Ga2Sc2YN5 (I4/mmm); DFT (PBEsol); min. optical phonon freq. at Γ (imag. as negative): -167.6 cm^-1
GaSc2N3 (Pmmn); DFT-LDA; calculated VBM–CBM gap: 0.67 eV